DFT results

Task: estimate the r2SCAN result for Cl substituting for Co at the coincidence interface of B20 CoSi(001) with TiN(001) (one solute atom per 0.77 nm², matched at 4:9 surface cells, rotated by 0°, TiN strained by -2.4% and -2.4%) (remark: not checked against measurements; an idealized interface, with no sites tried inside the TiN; r2SCAN probably overstates its magnetism; the host has moments that may be an artifact; the interface was relaxed in a higher electronic state; the solute relaxes over 1 Å off that site).
Answer: solute segregation energy to the energetically preferred site from a substitutional site in bulk CoSi (negative if bound) -4.15 eV